At the SevenNet-l3i5 (machine-learned potential) level, ordered ZnS0.5Se0.5 [P3m1] ((0001) in-plane biaxial strain of +1%) shows an atomic volume of 22.3 Å^3/atom.
According to PET-OMat-S (machine-learned potential), HfNbTi2O8 [Cmm2] has an atomic volume of 11.6 Å^3/atom.